crystal & case & functional & remark & result \\
\hline
amorphous SiO2 with 4.1 OH per nm² & reaction [C4H9O3P]H* + Hf(OtBu)4 → [C4H9O3P]Hf(OtBu)3* + tBuOH (Hf(OtBu)4 = tetrakis(tert-butoxo)hafnium) at a full inhibitor layer of butylphosphonic acid (bound by BuPO3H2 + OH* → PC4H10O3* + H2O; 3.4 per nm²), less one molecule per cell,, 1.45 nm² cell & r2SCAN+rVV10 & not checked against measurements; a chelated product may be lower; one patch of a glass that a learned potential made; the slab has a lower form & final-state energy with products adsorbed, relative to reactants at infinite separation -2.19 eV; overall reaction energy, separated reactants to separated products -1.35 eV \\
reaction cyclo[CH2CH2CHCHCH]* → CpH* + H* on Sc/Si-terminated ScSi(010) (axes c < a < b) & - & RPBE//rev-vdW-DF2 & not checked against measurements & reaction energy with each species adsorbed separately 0.34 eV \\
the reaction Al(Me-amd)(CH3)2* → Al(Me-amd)(CH3)* + CH3* on Al-terminated θ-CuAl2(001) & Me-amd: N,N'-dimethylacetamidinate & optB88-vdW//rev-vdW-DF2 & this method puts whole depositions too far uphill & reaction energy with each species adsorbed separately -0.13 eV \\
the reaction Hf(N(CH3)2)4* → Hf(N(CH3)2)3* + N(CH3)2* on Hf/N-terminated HfN(100) & - & r2SCAN+rVV10//rev-vdW-DF2 & this method puts whole depositions too far uphill; the program warned about an electronic state & reaction energy with each species adsorbed separately -0.30 eV \\
the reaction Al(C2H5)3* + ScBr3* → Al(C2H5)3Br* + ScBr2* on Al/Sc-terminated Al3Sc(111) & - & r2SCAN+rVV10//rev-vdW-DF2 & this method puts whole depositions too far uphill & reaction energy with each species adsorbed separately 1.17 eV \\
formation of SiH$_3$* and HF* from SiH$_4$* and F* on the Si-terminated (021) surface of C49-TiSi$_2$ (lattice constants a < c < b) & - & optB88-vdW//rev-vdW-DF2 & not checked against measurements & reaction energy with each species adsorbed separately 0.44 eV \\
MoCl$_2$(ads) → MoCl(ads) + Cl(ads) on Mo(110) at an I precoverage of 6.2 nm⁻² & 1.12 nm² surface supercell & RPBE//rev-vdW-DF2 & this method puts whole depositions too far uphill & reaction energy with each species adsorbed separately -0.37 eV \\
the reaction C2H2* → CHC* + H* on Ru(10-11) & - & RPBE//rev-vdW-DF2 & not checked against measurements & reaction energy with each species adsorbed separately -0.20 eV \\
SiH$_3$N(CH$_3$)$_2$_ad → SiH$_2$N(CH$_3$)$_2$_ad + H_ad on δ-Ni$_2$Si (100) (Ni-terminated, axes b < a < c) & - & rev-vdW-DF2 & not checked against measurements & reaction energy with each species adsorbed separately -0.45 eV \\
the reaction Co(iPr-dad)* → Co(CH3CH(CH3)NCHCHNC(CH3)CH3)* + H* on Al/Co-terminated CoAl(110) & iPr-dad: 1,4-diisopropyl-1,4-diazabutadiene & optB88-vdW//rev-vdW-DF2 & this method puts whole depositions too far uphill & reaction energy with each species adsorbed separately -0.30 eV \\
the reaction BHCl2* → BCl2* + H* on W(110) & - & r2SCAN+rVV10//rev-vdW-DF2 & not checked against measurements & reaction energy with each species adsorbed separately 0.00 eV \\
bare TiN(100) & reaction PhPO3H2 → C6H6O3P* + H* (by O-H scission, with the H going to the surface's N; PhPO3H2 = phenylphosphonic acid), 1.16 nm² cell & rev-vdW-DF2//r2SCAN+rVV10 & not checked against measurements & final-state energy with products adsorbed, relative to reactants at infinite separation -2.61 eV \\
reaction Al(N(CH3)2)(Cp)* → Al(N(CH3)2)* + (Cp)* on Al-terminated γ-TiAl(110) & - & r2SCAN+rVV10//rev-vdW-DF2 & this method puts whole depositions too far uphill; the slab's lower magnetic state isn't used & reaction energy with each species adsorbed separately 0.79 eV \\
amorphous HfO$_2$ with 6.7 OH/nm² & reaction O-H* + HfCpCl3 → O-Hf(C5H5)Cl2* + HCl (HfCpCl3 = trichloro(cyclopentadienyl)hafnium), 1.19 nm² surface unit cell & optB88-vdW//r2SCAN+rVV10 & not checked against measurements; one patch of a glass that a learned potential made & overall reaction energy, separated reactants to separated products -1.05 eV \\
reaction Si2H6* → 2 SiH3* on Ni/Si-terminated NiSi(111) precovered with 2.6 Si per nm² & 1.16 nm² surface supercell & optB88-vdW//rev-vdW-DF2 & not checked against measurements & reaction energy with each species adsorbed separately -0.95 eV \\
bare Cu(111) surface & reaction HfI4 → HfI3* + I* at a full inhibitor layer of acetic acid (bound by AcOH → C2H3O2* + ½ H2; 6.7 per nm²), less one molecule per cell,, 1.48 nm² surface unit cell & optB88-vdW//r2SCAN+rVV10 & not checked against measurements; the inhibitors move aside, over an unknown barrier & final-state energy with products adsorbed, relative to reactants at infinite separation -2.55 eV \\
amorphous Si3N4 with 4.3 NH2 and 4.3 NH per nm², carrying the product of N-H* + Mo(NMe2)4 → N-Mo(NMe2)3* + HNMe2 & reaction Mo(NMe2)3* + H2 → MoH(NMe2)2* + HNMe2, 1.16 nm² surface unit cell & rev-vdW-DF2//r2SCAN+rVV10 & not checked against measurements; a structure isn't fully relaxed; its edge-sharing tetrahedra may be unusually reactive; one patch of a glass that a learned potential made; the reference surface relaxed to a lower form; the slab has a lower form & final-state energy with products adsorbed, relative to reactants at infinite separation 0.47 eV; overall reaction energy, separated reactants to separated products 0.96 eV; ΔE$_{des}$ (gaseous product) 0.50 eV \\
reaction Ir(cod)(Cp)* → Ir(Cp)* + cod* on Ir(111) & cod: 1,5-cyclooctadiene & RPBE//rev-vdW-DF2 & this method puts whole depositions too far uphill & reaction energy with each species adsorbed separately -1.28 eV \\
H atom transfer from adsorbed AlHI to the Al-terminated Al$_3$Ti(110) surface, leaving AlI* & - & optB88-vdW//rev-vdW-DF2 & this method puts whole depositions too far uphill & reaction energy with each species adsorbed separately 0.10 eV \\
Si(100)-(2×1):H with one H per dimer atom & reaction Si-H* + SiH3Cl → Si-Cl* + SiH4, 1.18 nm² surface unit cell & ωB97M-V//r2SCAN+rVV10 with a CCSD(T) cluster correction & not checked against measurements & final-state energy with products adsorbed, relative to reactants at infinite separation -0.22 eV; overall reaction energy, separated reactants to separated products -0.04 eV; ΔE$_{des}$ (gaseous product) 0.18 eV \\
the reaction SiH2Cl2* → SiHCl2* + H* on Si-terminated MnP-type RhSi(011) (axes b < a < c) & - & RPBE//rev-vdW-DF2 & not checked against measurements & reaction energy with each species adsorbed separately -1.03 eV \\
conversion of the ring species cyclo[CCCH$_2$CHCHCHCHCH$_2$]* to cyclo[CCCH$_2$CHCHCHCHCH]* with release of H* onto Al/Ir-terminated IrAl(110) & - & optB88-vdW//rev-vdW-DF2 & not checked against measurements & reaction energy with each species adsorbed separately 0.18 eV \\
reaction Al(CH3CH(CH2)CH3)3* + Ni(tmeda)Cl2* → Al(CH3CH(CH2)CH3)3Cl* + Ni(tmeda)Cl* on Al/Ni-terminated NiAl(110) & tmeda: tetramethylethylenediamine & optB88-vdW//rev-vdW-DF2 & this method puts whole depositions too far uphill & reaction energy with each species adsorbed separately -0.98 eV \\
2×1-reconstructed Si(001), otherwise H-terminated & reaction GeCl2(g) → GeCl2* (addition to dangling bonds; the Ge atom bridges the two sites) at the two atoms of one dimer (bare Ge and bare Ge), surface cell area 2.36 nm² & HSE06-D3(BJ)//r2SCAN+rVV10 & not checked against measurements & product energy referenced to the separated reactants -1.62 eV \\
amorphous Al$_2$O$_3$ with 7.2 OH/nm² & reaction O-H* + Mo(NMe2)4 → O-Mo(NMe2)3* + HNMe2 (Mo(NMe2)4 = tetrakis(dimethylamido)molybdenum) at a full inhibitor layer of bis(dimethylamino)dimethylsilane (bound by SiMe2(NMe2)2 + H* → SiC4H12N* + C2H7N; 1.8 per nm²), less one molecule per cell,, 1.11 nm² surface unit cell & rev-vdW-DF2//r2SCAN+rVV10 & not checked against measurements; one patch of a glass that a learned potential made; the slab has a lower form & final-state energy with products adsorbed, relative to reactants at infinite separation -1.07 eV \\
*CH$_3$C(O)NCH + *O → *CH$_3$C(O)NC + *OH on Rh(111) & - & RPBE//rev-vdW-DF2 & not checked against measurements & reaction energy with each species adsorbed separately -0.22 eV \\
bare In0.5Ga0.5As(110) & etch step *AsH2 + *AsH → *As + AsH3(g) (AsH3 forming from AsH2 and a neighbouring AsH; once the site has reacted with 3 HF), 1.46 nm² cell & RPBE//r2SCAN+rVV10 & not checked against measurements; the alloy is an ordered stand-in; the initial surface may have a lower form & reaction energy with the separated products as the final state 0.70 eV; E$_{rxn}$ to the adsorbed product state 0.47 eV \\
reaction Ni(tmeda)* → Ni* + tmeda* on Si-terminated NiSi2(111) & tmeda: tetramethylethylenediamine & optB88-vdW//rev-vdW-DF2 & this method puts whole depositions too far uphill & reaction energy with each species adsorbed separately 0.11 eV \\
amorphous In2O3 & reaction In-O + H2O → In-OH + H-O of one molecule with one In-O bond, at one 2.07 Å bond picked for a low transition state and for a low product, with the attacked In bonded to 5 O, and the leaving O to 3 In at angles of 90° and 143° to the bond & r2SCAN on r2SCAN+rVV10 geometries & the same calculation in r2SCAN+rVV10 missed its lab check on reaction energies; a learned potential made the glass; other bonds change too; the search is unsure in glasses with a metal; the attacked bond doesn't fully break & reaction energy relative to the gas-phase molecule and the pristine glass (negative = exothermic) -0.35 eV \\
clean (110) face of GaSb & reaction Te (adatom) + Sb (top layer) → Te (top layer) + Sb (adatom) (an adatom's exchange into the top layer), surface cell area 1.58 nm² & rev-vdW-DF2//r2SCAN+rVV10 & not checked against measurements & energy of the products relative to the reactants 0.08 eV \\
amorphous ZrSiO4 network & reaction Zr-O + H2O → Zr-OH + H-O of one molecule with one Zr-O bond, attack at Zr 6-fold coordinated by O, leaving O 3-fold coordinated by Zr at 92° and 159° to the reacting bond, one 2.02 Å bond chosen for low product energy & r2SCAN+rVV10 & this method missed its lab check on reaction energies; a learned potential made the glass; other bonds change too; the search is unsure in glasses with a metal; the attacked bond doesn't fully break & reaction energy relative to the gas-phase molecule and the pristine glass (negative = exothermic) -1.56 eV \\
bare Co(0001) surface & reaction SiMe3(NMe2) → C5H14NSi* + H* (by C-H scission; SiMe3(NMe2) = (dimethylamino)trimethylsilane), 0.84 nm² surface unit cell & rev-vdW-DF2//r2SCAN+rVV10 & not checked against measurements & energy of the adsorbed products relative to the separated reactants, with surface annealing -0.97 eV \\